Formula  Symmetry  System  Method  Work function [eV]
CuAl$_2$O$_4$ spinel(111) slab  -  terminated by a half-occupied layer of Al, with Cu beneath  DFT (r2SCAN)  4.9
holmium rhodium silicide (HoRh$_2$Si$_2$)  I4/mmm, tetragonal  (103)-oriented surface, Rh-terminated, with Si beneath  DFT (r2SCAN)  4.3